Computed values

We ran r2SCAN+D3(BJ) on CH3N3O2S [P-1] (at 1.5 GPa) and found that its computed minimum vertical band gap is 4.547 eV.